First-principles data

We ran DFT (PBEsol) on monoclinic MnCoPd2Ni6 [C2, #5] and found that its mean distance from Co to its 12 nearest neighbours is 2.552 Å and its mean distance from Mn to its 12 nearest neighbours is 2.557 Å.
We ran DFT (PBEsol) on orthorhombic Zr2CoRh2Ni3 [F222, #22] and found that its mean distance from Co to its 12 nearest neighbours is 2.660 Å.
We ran DFT (r2SCAN) on monoclinic Co2Pd4Ni5 [C2/m, #12] and found that its mean distance from Co to its 12 nearest neighbours is 2.548 Å.
When monoclinic Ni2Fe2CoPd2 [Pm, #6] is calculated with DFT (PBEsol), the mean distance from Co to its 12 nearest neighbours is 2.588 Å and the mean distance from Pd to its 12 nearest neighbours is 2.612 Å.
We ran DFT (PBEsol) on Co2PtNi6 [C2/m] and found that its mean distance from Co to its 12 nearest neighbours is 2.498 Å.
We ran DFT (r2SCAN) on orthorhombic Nb4CoRh3 [Fmm2, #42] and found that its mean distance from Co to its 12 nearest neighbours is 2.783 Å.
When monoclinic CoCu3Ni [Cm, #8] is calculated with DFT (r2SCAN), the mean distance from Co to its 12 nearest neighbours is 2.516 Å and the mean distance from Cu to its 12 nearest neighbours is 2.519 Å.
We ran DFT (PBEsol) on Ni2Co5Ru3 [Amm2] and found that its mean distance from Co to its 12 nearest neighbours is 2.510 Å.
We ran DFT (r2SCAN) on triclinic Pt4CoNi3Ga4 [P-1, #2] and found that its mean distance from Co to its 12 nearest neighbours is 2.652 Å.
When orthorhombic Ta2VMn2Co [Cmcm, #63] is calculated with DFT (r2SCAN), the mean distance from Co to its 12 nearest neighbours is 2.624 Å.